GGA-PBEsol run on Pb3ZnSTe2Se (space group Pm), ε = +2.4% along [001], all other strain components zero finished: strain energy per atom = 2.670 meV/atom, uniaxial normal stress (compression negative) = 1.146 GPa
PET-OMat-S (machine-learned potential) run on LaCaNi4In2 (space group P-6m2) (remark: without LO-TO splitting) finished: top zone-centre optical mode = 221 cm⁻¹
HSE06+D3(BJ) run on ReMo2S3Se2Te (space group Cm) (remark: doubtful: the cell and its end members may not have kept one structure) finished: E_mix (ref. Mo3S3Se2Te and Re3S3Se2Te, both Cm) = 39.97 meV/atom
PBEsol+D3 run on NaSrBi (space group F-43m) (remark: doubtful) finished: hole conductivity effective mass (directional harmonic mean) = 2.933 m_0
B3LYP run on Hg2MgZn3S6 (space group Cm), +2.25% shear, axes [001] and [010] finished: calculated energy gap = 2.13 eV
GGA-PBEsol run on SrBePH (space group P3m1), using the CaBePH cell parameters (remark: without LO-TO splitting) finished: top zone-centre optical mode = 1456 cm⁻¹
HSE06 hybrid DFT run on HfNb2N (space group P4/nmm) (remark: without LO-TO splitting) finished: top zone-centre optical mode = 546 cm⁻¹
PBEsol on HSE06 bands with spin–orbit coupling run on YTeH (space group P63/mmc) finished: direction-averaged μe at 300 K = 115.3 cm²/Vs, 300 K electron mobility parallel to the basal plane = 113.7 cm²/Vs, c-axis component of the electron mobility tensor at 300 K = 118.5 cm²/Vs, p-type carrier mobility at 300 K (orientational average) = 142.4 cm²/Vs, μh (⊥ c, 300 K) = 183.4 cm²/Vs, hole mobility along the c axis at 300 K = 60.32 cm²/Vs
Tersoff (force field) run on wurtzite GaN, ε_[1-100] = -2.4%, uniaxial finished: strain energy per atom = 5.292 meV/atom, uniaxial normal stress (compression negative) = -6.186 GPa
MS-PBEl run on BeCd3SeTe3 (space group Pmm2) finished: cell volume per atom = 30.4 Å^3/atom
r²SCAN+SOC run on In2Al4N3Sb3 (space group P3m1) finished: E_f = -0.06 eV/atom
r2SCAN meta-GGA run on Hf2GaO (space group R3m) finished: density of states N(E) averaged over approximately EF ± 0.2 eV = 0.680 states/eV per atom, mean Fermi velocity ⟨vF⟩ = 2.797 10⁵ m/s
PET-OMat-S+D3(BJ) (machine-learned potential) run on ordered SrCaMgAs1.5P0.5 (space group Cm) finished: cell volume per atom = 25.1 Å^3/atom
RPA@r²SCAN run on TiCr2SiC4 (space group P3m1) finished: E_f = 0.22 eV/atom
N12 run on ZrW2O8 (space group P-3m1) finished: hole conductivity effective mass (directional harmonic mean) = 4.529 m_0
r2SCAN meta-GGA run on Y2PdAg (space group P4/mmm), -1% biaxial strain in the (110) plane finished: strain energy per atom = 1.629 meV/atom, average of the two in-plane principal stresses (tension taken as positive) = -1.197 GPa
HSE06+D3(BJ) run on ZrTaSeTe3 (space group P3m1), (0001) plane strained biaxially by +1% finished: cell volume per atom = 25.2 Å^3/atom
HSE06 hybrid DFT run on C15 NbCr2 (space group Fd-3m), +1.5% biaxial strain in the (001) plane, other dimensions held (remark: without LO-TO splitting) finished: top zone-centre optical mode = 392 cm⁻¹
M05-2X run on Tl2TiBr6 (space group C2/m), using the Tl2ZrBr6 cell parameters finished: calculated Eg^dir = 5.519 eV
PET-OMat-S (machine-learned potential) run on ordered Ba2Si0.5Ge0.5Te4 (space group Pm) finished: largest normal-mode wavenumber at the simulation cell's Brillouin-zone center = 345.4 cm⁻¹, E_mix (ref. Ba2SiTe4 and Ba2GeTe4, both P21/m) = 0.326 meV/atom
GGA-PBEsol run on SrCa2SnO (space group P4/mmm) (remark: doubtful: the cell and its end members may not have kept one structure) finished: E_mix (ref. Ca3SnO and Sr3SnO, both Pm-3m) = 23.01 meV/atom
GGA-PBEsol run on ordered AuTe0.5S1.5 (space group Cc) (remark: doubtful) finished: low-frequency dielectric constant = 21.6
WC run on NaSrAs (space group F-43m) finished: calculated Eg^dir = 1.446 eV
PET-OMat-S (machine-learned potential) run on Ni4Mg3In5 (space group P-43m) (remark: without LO-TO splitting) finished: top zone-centre optical mode = 235 cm⁻¹